First-principles data

Formula  Space group  System  Theory  Mean atomic volume [Å³/atom]
Mg₁₄AlSb  P6̄m2  -1.2% biaxial strain in the (10-10) plane  BLYP  22.9
Mg3HgO4  Cm  -  MACE-MPA-0 (machine-learned potential)  13.5